{"formula": "α-Al2O3", "sg": "R-3c", "case": "Ni on Al's site, charge -2, spin 1/2, about C1 symmetry, nucleus: O with 3 Al at 1.79 to 1.90 Å and 1 Ni at 2.24 Å, 2.24 Å from the atom with the most spin", "xc": "PBEsol on HSE06 geometries", "isotropic ¹⁷O hyperfine coupling a [MHz]": -27.4, "axial ¹⁷O hyperfine coupling b (A∥ = a + 2b) [MHz]": -5.55, "quadrupole coupling eQVzz/h of ¹⁷O [MHz]": 2.12, "net spin on the atom (in its Voronoi cell) [electrons]": 0.032}
{"formula": "monoclinic ZrO2", "case": "complex of Y incorporated on the Zr sublattice and Nb incorporated on the Zr sublattice, charge +1, spin 1/2, about C1 symmetry, nucleus: O with 3 Zr at 2.07 to 2.19 Å, 2.68 Å from the atom with the most spin", "xc": "DD-PBE0 on HSE06 geometries", "isotropic ¹⁷O hyperfine coupling a [MHz]": -10.0, "axial ¹⁷O hyperfine coupling b (A∥ = a + 2b) [MHz]": -12.0, "quadrupole coupling eQVzz/h of ¹⁷O [MHz]": 1.03, "net spin on the atom (in its Voronoi cell) [electrons]": 0.071}
{"formula": "monoclinic HfO2", "sg": "P2_1/c, monoclinic", "case": "complex of W incorporated on the Hf sublattice and La incorporated on the Hf sublattice, charge 0, spin 1/2, about C1 symmetry, nucleus: O with 1 W at 1.93 Å, 1 Hf at 2.09 Å and 1 La at 2.44 Å, 1.93 Å from the atom with the most spin", "xc": "DD-PBE0 on HSE06 geometries", "isotropic ¹⁷O hyperfine coupling a [MHz]": 0.43, "axial ¹⁷O hyperfine coupling b (A∥ = a + 2b) [MHz]": -9.21, "quadrupole coupling eQVzz/h of ¹⁷O [MHz]": -3.36, "net spin on the atom (in its Voronoi cell) [electrons]": 0.058}
{"formula": "MgO", "case": "vanadium incorporated on the Mg sublattice, charge +2, spin 1/2, about D4h symmetry, nucleus: O with 1 V at 1.99 Å and 5 Mg at 2.13 to 2.27 Å, 1.99 Å from the atom with the most spin, mean of 4 alike", "xc": "HSE06", "isotropic ¹⁷O hyperfine coupling a [MHz]": 0.23, "axial ¹⁷O hyperfine coupling b (A∥ = a + 2b) [MHz]": -5.23, "quadrupole coupling eQVzz/h of ¹⁷O [MHz]": -2.16, "field-gradient asymmetry η": 0.57, "net spin on the atom (in its Voronoi cell) [electrons]": 0.021, "net p spin on the atom (in its PAW sphere) [electrons]": 0.010}
{"formula": "beta-Ga2O3", "sg": "C2/m", "case": "C on O's site next to Fe on Ga's site, charge +3, spin 2, on the Ga site with 6 O at a mean 2.00 Å and the O site with 3 Ga at a mean 1.87 Å, about Cs symmetry, nucleus: O with 3 Ga at 1.93 to 2.03 Å and 1 Fe at 1.97 Å, 1.97 Å from the atom with the most spin, mean of 2 alike", "xc": "DD-PBE0 on HSE06 geometries", "isotropic ¹⁷O hyperfine coupling a [MHz]": -8.17, "axial ¹⁷O hyperfine coupling b (A∥ = a + 2b) [MHz]": -1.55, "net spin on the atom (in its Voronoi cell) [electrons]": 0.070}
{"formula": "HfZrO4", "sg": "Pc", "case": "W on Hf's site next to a vacancy of Hf, polar orthorhombic phase, Hf and Zr in alternate (001) planes, charge -1, spin 1/2, about C1 symmetry, nucleus: O with 2 Zr at 2.15 to 2.28 Å, 2 Hf at 2.17 to 2.25 Å and 1 O at 2.23 Å, 2.23 Å from the atom with the most spin", "xc": "PBEsol on HSE06 geometries", "remark": "this charge is never the stable one", "isotropic ¹⁷O hyperfine coupling a [MHz]": -35.0, "axial ¹⁷O hyperfine coupling b (A∥ = a + 2b) [MHz]": -31.7, "quadrupole coupling eQVzz/h of ¹⁷O [MHz]": -2.74, "net spin on the atom (in its Voronoi cell) [electrons]": 0.196}